DFT results

* In4Sn3O12 (No. 1): r²SCAN (remark: signs depend on the cell's orientation) piezoelectric constant d11 0.2 pC/N, piezoelectric constant d12 0.1 pC/N, piezoelectric constant d13 0.7 pC/N, piezoelectric constant d14 -1.4 pC/N, piezoelectric constant d15 -0.3 pC/N, piezoelectric constant d16 0.2 pC/N
* MnSc2TiO6 (R3): r²SCAN+U and HSE06 (remark: signs depend on the cell's orientation) piezoelectric constant d11 -2.1 pC/N, piezoelectric constant d14 3.8 pC/N, piezoelectric constant d15 -8.7 pC/N, piezoelectric constant d22 -1.8 pC/N, piezoelectric constant d31 -0.7 pC/N, piezoelectric constant d33 -4.2 pC/N
* LiH2PO3 (Pna21): r²SCAN (remark: signs depend on the cell's orientation) piezoelectric constant d15 -3.8 pC/N, piezoelectric constant d24 -2.0 pC/N, piezoelectric constant d31 -1.2 pC/N, piezoelectric constant d32 -6.2 pC/N, piezoelectric constant d33 4.4 pC/N
* NH4BAsO4F (No. 9): r²SCAN+rVV10 and r²SCAN (remark: signs depend on the cell's orientation) piezoelectric constant d11 -0.1 pC/N, piezoelectric constant d12 0.6 pC/N, piezoelectric constant d13 0.8 pC/N, piezoelectric constant d15 -0.3 pC/N, piezoelectric constant d24 0.4 pC/N, piezoelectric constant d26 4.2 pC/N